PET-OMat-S (machine-learned potential) predicts that AgCuCo2O4 (P-6m2) has a K0 of 158 GPa.
DFT-PBEsol gives lanthanum scandium oxide (LaScO3) (P-6m2, no. 187) a K0 of 116 GPa.
EAM (force field) predicts that Au2Ag3 (C2/m, no. 12) has a K0 of 129 GPa.
PET-OMAD-S (machine-learned potential) predicts that RuAl2 (I4/mmm) has a K0 of 166 GPa.
DFT-PBEsol gives Ga2Al5P7 (Imm2, no. 44) a K0 of 86 GPa.
DFT-HSE06 gives LuSbO4 (P2/c, no. 13) a K0 of 150 GPa.
DFT-r2SCAN predicts that EuMg2Au (Cmcm) has a K0 of 45 GPa.
DFT-PBEsol predicts that WPtAu (P4/nmm, no. 129) has a K0 of 243 GPa.
PET-OMat-S (machine-learned potential) gives Ag2CuAl3 (Pm, no. 6) a K0 of 94 GPa.
PET-OMAD-S (machine-learned potential) gives Na3NbS2Se2 (Fmm2, no. 42) a K0 of 25 GPa.
DFT-HSE06 predicts that NbV3O10 (P1, no. 1) has a K0 of 15 GPa.
MACE-MPA-0 (machine-learned potential) gives RbNaH2I4 (I222) a K0 of 8 GPa.
rVV10 gives VSn3S5Se3 (Pm, no. 6) a K0 of 31 GPa.
DFT-r2SCAN predicts that MgBe2N2 (P-3m1) has a K0 of 198 GPa.
DFT-PBEsol predicts that Hf2SnGeO8 (I-4m2, no. 119) has a K0 of 202 GPa.
MACE-MPA-0 (machine-learned potential) gives WMoRuCo (Pmm2, no. 25) a K0 of 246 GPa.
rVV10 gives Sn2TeS2 (C2/m, no. 12) a K0 of 38 GPa.
DFT-PBEsol gives PtNiCu2 (I4/mmm, no. 139) a K0 of 213 GPa.
DFT-PBEsol gives Sr2CdPbTe4 (P2/m, no. 10) a K0 of 41 GPa.
SevenNet-0 (machine-learned potential) gives Na2SbO3F (I4mm, no. 107) a K0 of 84 GPa.
DFT (LDA) predicts that In2PbBr6 (R3) has a K0 of 11 GPa.
PET-OMat-S (machine-learned potential) predicts that HfSnS4 (I-4, no. 82) has a K0 of 10 GPa.
DFT-PBEsol gives RbAuS (P-6m2, no. 187) a K0 of 46 GPa.
DFT-PBEsol predicts that ZrCuGa5 (P4/mmm, no. 123) has a K0 of 98 GPa.
MACE-MPA-0 (machine-learned potential) predicts that ordered V5In0.5Ga0.5 (C2/m, no. 12) has a K0 of 143 GPa.
DFT-PBEsol predicts that Rb2SiSe3 (P-1) has a K0 of 14 GPa.
DFT-PBEsol predicts that LuPt2Al3 (P6/mmm, no. 191) has a K0 of 144 GPa.
DFT-PBEsol gives YTi2AlC (P4/mmm, no. 123) a K0 of 126 GPa.
DFT (LDA) predicts that ZnGa2GeO6 (P-3m1, no. 164) has a K0 of 102 GPa.
DFT-PBEsol predicts that Rh7Al (Fm-3m, no. 225) has a K0 of 274 GPa.
DFT-HSE06 gives Au2SiS3 (Cc) a K0 of 15 GPa.
PET-MAD-S 1.6 (machine-learned potential) gives MgCd2Zn2Te5 (R3m) a K0 of 40 GPa.